Simulation summary

Formula & Space group & System & Theory & Remark & Calculated bandgap of the fault-free crystal [eV] \\
\hline
cubic indium(III) arsenide (InAs) & F4̄3m, cubic & extrinsic stacking fault on (111), with a periodicity of 56 Å & HSE06 on r²SCAN geometries & the cell has little or no gap & 0.345 \\
cubic cadmium(II) telluride (CdTe) & F4̄3m, cubic & intrinsic stacking fault on (111), εzz = +3% (z ∥ plane normal), enthalpy at the corresponding fixed σzz, repeat distance 43 Å & TASK on r²SCAN geometries & not checked against measurements & 1.828 \\
hexagonal zinc(II) sulfide (ZnS) & P6₃mc, hexagonal & inversion domain boundary of the type IDB* on (10-10), after in-plane rigid-body translation from the ideal structure, repeat period 30 Å & HSE06 on r²SCAN geometries & not checked against measurements & 3.443 \\
cubic zinc(II) selenide (ZnSe) & F4̄3m, cubic & twin lamella three spacings thick on (111), both interfaces combined, period 59 Å & r2SCAN meta-GGA & not checked against measurements & 1.875 \\
cubic gallium(III) arsenide (GaAs) & F4̄3m, cubic & inclusion of four hexagonally stacked layers on (111), both interfaces combined, period 52 Å & HSE06 on r²SCAN geometries & not checked against measurements & 1.354 \\
cubic aluminium arsenide (AlAs) & F4̄3m, cubic & antiphase boundary on (110), laterally shifted from the ideal geometry, under 2% biaxial tension in the fault plane, 30 Å between periodic faults & r2SCAN meta-GGA & not checked against measurements & 1.674 \\
cubic carborundum (SiC) & F4̄3m, cubic & antiphase boundary on (110), laterally shifted from the ideal geometry, 3% out-of-plane tension, constant-stress work term included, 30 Å between periodic faults & HSE06 on r²SCAN geometries & not checked against measurements & 2.026 \\
cubic zinc telluride (ZnTe) & F4̄3m, cubic & antiphase boundary on (110), after in-plane translation away from the ideal configuration, under 2% in-plane biaxial compression, one fault every 31 Å & r2SCAN meta-GGA & not checked against measurements & 1.809 \\
AlSb & F-43m & coherent twin boundary on (111), a rotation twin, under 2% tensile biaxial strain in the plane, repeated every 36 Å & TASK on r²SCAN geometries & not checked against measurements & 1.966 \\
InN & P63mc & I1 stacking fault on (0001), under 2% compressive biaxial strain in the plane, repeated every 49 Å & TASK on r²SCAN geometries & not checked against measurements & 0.563 \\
AlN & F-43m & coherent twin boundary on (111), a rotation twin, repeated every 36 Å & HSE06 on r²SCAN geometries & not checked against measurements & 4.544 \\